1. monoclinic calcium protactinium plutonium nitride (Ca3PaPu2N6) in No. 12: r2SCAN meta-GGA Pu 5f orbital occupancy per atom 5.0, EF-referenced center of mass of the occupied Pu 5f partial DOS -1.45 eV, N 2p orbital occupancy per atom 4.1, EF-referenced center of mass of the occupied N 2p partial DOS -2.96 eV
2. monoclinic strontium calcium uranium oxide (Sr2CaUO6) in No. 14: r2SCAN meta-GGA U 6d orbital occupancy per atom 1.8, centre of gravity of the occupied U 6d states with respect to the top of the valence band -2.82 eV, U 5f orbital occupancy per atom 2.5, centre of gravity of the occupied U 5f states with respect to the top of the valence band -1.58 eV, O 2p orbital occupancy per atom 4.9, centre of gravity of the occupied O 2p states with respect to the top of the valence band -1.62 eV
3. monoclinic cesium potassium plutonium oxide (Cs2K2PuO6) in No. 12: r2SCAN meta-GGA Cs 5p orbital occupancy per atom 5.9, centre of gravity of the occupied Cs 5p states with respect to the top of the valence band -7.35 eV, K 3p orbital occupancy per atom 6.0, centre of gravity of the occupied K 3p states with respect to the top of the valence band -11.93 eV, Pu 6d orbital occupancy per atom 1.7, centre of gravity of the occupied Pu 6d states with respect to the top of the valence band -2.80 eV
4. Na2Pb3ThSe6 in C2/m: r2SCAN+rVV10 Se 4p orbital occupancy per atom 4.7, centre of gravity of the occupied Se 4p states with respect to the top of the valence band -1.99 eV
5. LiBaRh2As2 in P-3m1: r2SCAN meta-GGA Ba 5p orbital occupancy per atom 6.0, EF-referenced center of mass of the occupied Ba 5p partial DOS -13.68 eV, Rh 4d orbital occupancy per atom 8.5, EF-referenced center of mass of the occupied Rh 4d partial DOS -2.66 eV, As 4s orbital occupancy per atom 1.7, EF-referenced center of mass of the occupied As 4s partial DOS -11.58 eV
6. triclinic Zr-Ti compound Zr13Ti2 in No. 2: r2SCAN meta-GGA Zr 4d orbital occupancy per atom 3.1, EF-referenced center of mass of the occupied Zr 4d partial DOS -1.54 eV, Ti 3d orbital occupancy per atom 2.9, EF-referenced center of mass of the occupied Ti 3d partial DOS -1.19 eV
7. hexagonal Ni-Ta-Sn compound Ni2TaSn in No. 194: r2SCAN meta-GGA Ni 3d orbital occupancy per atom 8.9, EF-referenced center of mass of the occupied Ni 3d partial DOS -2.39 eV, Ta 5d orbital occupancy per atom 4.1, EF-referenced center of mass of the occupied Ta 5d partial DOS -2.84 eV, Sn 5s orbital occupancy per atom 1.3, EF-referenced center of mass of the occupied Sn 5s partial DOS -8.91 eV
8. orthorhombic potassium yttrium magnesium telluride (KYMgTe3) in No. 63: r2SCAN+rVV10 K 3p orbital occupancy per atom 6.0, centre of gravity of the occupied K 3p states with respect to the top of the valence band -13.78 eV, Y 4d orbital occupancy per atom 1.9, Te 5s orbital occupancy per atom 1.8, centre of gravity of the occupied Te 5s states with respect to the top of the valence band -10.13 eV, Te 5p orbital occupancy per atom 4.9
9. orthorhombic La-Rh-Pt compound La5Rh2Pt2 in No. 64: r2SCAN meta-GGA La 5d orbital occupancy per atom 2.1, EF-referenced center of mass of the occupied La 5d partial DOS -2.42 eV, La 4f orbital occupancy per atom 0.2, EF-referenced center of mass of the occupied La 4f partial DOS -2.19 eV, Rh 4d orbital occupancy per atom 8.4, EF-referenced center of mass of the occupied Rh 4d partial DOS -2.41 eV
10. rhombohedral Na2PbC2O6 in No. 148: r2SCAN meta-GGA O 2p orbital occupancy per atom 4.8, centre of gravity of the occupied O 2p states with respect to the top of the valence band -3.19 eV
11. YMg4Ag2 in Cmmm: r2SCAN meta-GGA Y 4d orbital occupancy per atom 2.2, EF-referenced center of mass of the occupied Y 4d partial DOS -1.62 eV, Ag 4d orbital occupancy per atom 9.8, EF-referenced center of mass of the occupied Ag 4d partial DOS -5.31 eV
12. monoclinic rubidium copper tungsten sulfide (RbCuWS4) in No. 11: r2SCAN+rVV10 Rb 4p orbital occupancy per atom 6.0, centre of gravity of the occupied Rb 4p states with respect to the top of the valence band -10.75 eV, Cu 3d orbital occupancy per atom 9.6, centre of gravity of the occupied Cu 3d states with respect to the top of the valence band -2.39 eV, W 5d orbital occupancy per atom 4.7, S 3p orbital occupancy per atom 4.6